[r2SCANh] TiRb2Cl4F2 (C2/m, monoclinic): computed band gap = 3.31 eV
[HSE06] NbTbEuCaO6 (P-1, triclinic) (remark: 4f levels left out): computed band gap = 1.44 eV
[HSE06] InSbTe3 (R3m, rhombohedral) (remark: without spin-orbit coupling): computed band gap = 0.15 eV
[HSE06] YScB2O6 (R-3, rhombohedral): computed band gap = 6.61 eV
[HSE06] Bi2Cs2O5 (P1, triclinic): computed band gap = 3.38 eV
[HSE06] CdDyCsTe3 (Cmcm, orthorhombic) (remark: 4f levels left out): computed band gap = 2.19 eV
[HSE06] BeMgSe2 (I-42d, tetragonal): computed band gap = 3.63 eV
[DD-r2SCANH with spin-orbit coupling] GaMg2SbN4 (Pmn2_1, orthorhombic): computed band gap = 3.24 eV
[DD-r2SCANH with spin-orbit coupling] Ba3SiO5 (I4/mcm, tetragonal): computed band gap = 6.24 eV
[HSE06] In4CdSb4S (R3m, rhombohedral) (remark: without spin-orbit coupling): computed band gap = 0.24 eV
[HSE06] RbAgPS3 (P-1): computed band gap = 3.25 eV
[HSE06] ScP3O9 (Cc): computed band gap = 7.34 eV
[HSE06] BaBi2O4 (C2/m): computed band gap = 3.71 eV
[HSE06] CaMg2Bi2 (P-3m1): computed band gap = 1.06 eV
[HSE06] In2CaP2 (P6_3/mmc, hexagonal): computed band gap = 1.12 eV
[G0W0 with spin-orbit coupling] Ba2OTe (P4/nmm, tetragonal): computed band gap = 1.84 eV [expt.: optical gap = 3.0 eV (approximate value)]